Within DFT-PBEsol, Ti2In (P63/mmc) is found to have an electronic DOS in a window of about ±0.2 eV centered on the Fermi energy of 1.340 states/eV per atom, a Voigt–Reuss–Hill shear modulus of 53.56 GPa, an E_VRH of 139.3 GPa, an elastic constant C11 of 196.6 GPa, an elastic constant C12 of 113.6 GPa and an elastic constant C13 of 48.85 GPa.
LaAuSb (P3m1) was studied in DFT-PBEsol, where its lowest zone-centre optic mode frequency (negative when imaginary) equals 66.50 cm⁻¹.
Within DFT-HSE06, MgLaCu2P2 (P-3m1) is found to have a lowest zone-centre optic mode frequency (negative when imaginary) of 105.0 cm⁻¹.
Within vdW-DF2, LaCu4Pd (F-43m) (remark: doubtful: it includes the strain energy of another functional's geometry) is found to have an E_form of -0.26 eV/atom.
Within DFT-r2SCAN, La2Ir3Ge (R-3m) is found to have a ρ_calc of 13.41 g/cm^3, a mean NN distance of 2.759 Å, a cell parameter a of 5.692 Å, a unit cell dimension c of 12.27 Å and an avg. NN distance at the Ir site (12 neighbors) of 2.970 Å.
In the lab, Ta3Rh (Pm-3n) shows a band gap of 0 eV (A15, a metal, no gap). Within DFT-HSE06, Ta3Rh (Pm-3n) is found to have a calculated band gap Eg of 0.00 eV.
Within DFT-HSE06, NaCd2AlSe3S (Cm) is found to have an E_form of -0.99 eV/atom.
Within DFT-r2SCAN, GaAl4N5 (Imm2) (+1% uniaxial strain along [100], other dimensions held) is found to have a mean NN distance of 1.896 Å, a shortest Ga–X distance (X in the first shell) of 1.951 Å and a maximum first-shell Ga–neighbour separation r_max of 1.960 Å.